K3SiF7 (P4/mbm): calculated and measured properties

Lattice constant a. Calculations give 7.61 Å with r2SCAN meta-GGA. In the lab it is 7.74 Å (K3SiF7 type).

Lattice constant c. Calculations give 5.521 Å with r2SCAN meta-GGA. In the lab it is 5.564 Å (K3SiF7 type).